crystal; method; Em (F vacancy, 3D) [eV]
cubic aluminium fluoride; r2SCAN (on a learned potential's structures, which DFT didn't relax again where its forces were small, with any size correction from that potential's own relaxations); 0.579